Computed values

| Crystal | Case | Method | Remark | Energy (enthalpy) relative to AbbA BccB stacking [meV per unit cell] |
|---|---|---|---|---|
| a parallel bilayer of GaS in AbbA AbbA stacking | under a vertical pressure of 2 GPa, sites lettered from the bottom, anions in capitals | HSE06-D3(BJ) on r²SCAN+rVV10 geometries | not checked against measurements; sensitive to the layer spacing, which this method didn't relax | 170.64 |